r²SCAN run on ZrSe (P4/nmm, #129), lattice fixed to that of ZrS (remark: without LO-TO splitting) finished: top optical phonon = 248 cm⁻¹
rVV10 run on Ti5S2Se6Te2 (P3m1, #156), (0001) biaxial strain, ε = +1% (remark: without LO-TO splitting) finished: top optical phonon = 331 cm⁻¹
r²SCAN run on PdAu4Sn (C2/m, #12), (010) biaxial strain, ε = +2.25% (remark: without LO-TO splitting) finished: top optical phonon = 135 cm⁻¹
Stillinger-Weber (force field) run on Hg3ZnSeTe3 (Pmm2, #25), (001) biaxial strain, ε = +0.8% (remark: without LO-TO splitting) finished: top optical phonon = 258 cm⁻¹